Computed values

bare TiN(100) versus amorphous Al2O3 with 7.2 OH per nm², initial uptake of tricarbonyl(cycloheptatriene)molybdenum after the inhibitor acetic acid (100 Pa; a layer with a one-molecule gap in each cell wherever it stays), precursor at 10 Pa
functional: transition-state theory on r2SCAN+rVV10 (no better than guessing on published processes)
remark: this method missed its lab check on sticking probabilities; first steps on ideal surfaces, not a film's selectivity; one patch of a glass that a learned potential made; the limits are for a further step that takes 1 s or no time; the slab has a lower form; this approach missed its lab check on selectivity; uptake on Al2O3 is rough; uptake on TiN(100) is rough
lower limit of log10 of the uptake rate on TiN(100) over that on Al2O3 (150 °C): 1.8
lower limit of log10 of the uptake rate on TiN(100) over that on Al2O3 (250 °C): -1.1
lower limit of log10 of the uptake rate on TiN(100) over that on Al2O3 (350 °C): -2.2
upper limit of log10 of the uptake rate on TiN(100) over that on Al2O3 (150 °C): 12.9
upper limit of log10 of the uptake rate on TiN(100) over that on Al2O3 (250 °C): 10.2
upper limit of log10 of the uptake rate on TiN(100) over that on Al2O3 (350 °C): 8.4